DFT results

AM05 predicts that the (11-20) surface of rhombohedral ordered In0.4Ga0.4Al0.2As (R3m) (4.1 Å thin film) has an electron affinity of 3.42 eV.